compound, symmetry, system, method, ground-state Bader charge of Te [e], change in Te Bader charge relative to the perfect crystal [e]
zinc-blende CdTe, F-43m, "Cd on Te's site, charge 0, atom: Te with 4 Cd at 2.81 to 3.56 Å, 2.4 Å from the defect", r²SCAN, -0.60, 0.00